Computed values

CaMgAl4 in P63mc by r2SCAN meta-GGA => density 2.40 g/cm³, cohesive energy 3.20 eV/atom, states at Fermi level 0.43 per eV per atom